DFT results

SiH2I2 adsorbed on Si-terminated ZrSi2(021) (axes c < a < b); rev-vdW-DF2 (remark: some starts fell apart, so it may be short-lived); nearest surface Zr distance from adsorbate I 3.28 angstrom; r(I–Si) within the adsorbate 2.49 angstrom; r(Si–H) within the adsorbate 1.49 angstrom